Calculated properties

Within PBE+D3(BJ), a neutral Te vacancy (site 2 of 3) in MoVSTe3 in P3m1 (24-atom cell) is found to have a mean outward shift of the defect site's first shell of neighbours of 0.247 Å and a largest shift of a host atom of 1.778 Å.
Within DFT (PBEsol), a neutral missing antimony atom (VSb) (site 4 of 5) in Al6Sb5As in Pm (24-atom supercell) is found to have a mean outward shift of the defect site's first shell of neighbours of -0.245 Å and a largest shift of a host atom of 0.892 Å.
A neutral missing phosphorus atom (VP) in Nb3CP2 in R32 (24-atom supercell) was studied in DFT (PBEsol), where its mean outward shift of the defect site's first shell of neighbours equals -0.015 Å and its largest shift of a host atom equals 0.048 Å.
Within DFT (PBEsol), a neutral tin-on-germanium antisite (SnGe) (site 2 of 9) in SnGe3 (tin germanide) in Cm (24-atom supercell) is found to have a mean outward shift of the defect site's first shell of neighbours of 0.113 Å and a largest shift of a host atom of 0.157 Å.
A neutral Pt vacancy in PtSSe in P21/m (24-atom cell) was studied in PBE+D3(BJ), where its mean outward shift of the defect site's first shell of neighbours equals 0.053 Å and its largest shift of a host atom equals 0.388 Å.
Within rev-vdW-DF2, a neutral W vacancy (site 2 of 3) in W3MoTe8 in Pmm2 (24-atom cell) is found to have a mean outward shift of the defect site's first shell of neighbours of -0.078 Å and a largest shift of a host atom of 0.266 Å.
Within PBE+D3(BJ), a neutral missing tellurium atom (VTe) (site 2 of 6) in BiSb3Te6 in Cm (30-atom supercell) is found to have a mean outward shift of the defect site's first shell of neighbours of -0.149 Å and a largest shift of a host atom of 0.159 Å.
A neutral missing niobium atom (VNb) in NbHf2CN2 in P3m1 (24-atom supercell) was studied in r2SCAN meta-GGA, where its mean outward shift of the defect site's first shell of neighbours equals 0.080 Å and its largest shift of a host atom equals 0.147 Å.